Simulation summary

m-ZrO2, Y on the Zr site neighboring Si on the Zr site, charge 0, spin 1/2, about C1 symmetry, nucleus: Zr with 7 O at 2.05 to 2.31 Å, 2.12 Å from the atom with the most spin / r2SCAN on HSE06 geometries (remark: a lower, rearranged state exists; the isotropic part is numerically unsure by about 3 MHz; the isotropic part lacks core polarization; in a test radical the isotropic part was over 25% off the all-electron value) / ⁹¹Zr isotropic hyperfine coupling constant: 16.9 MHz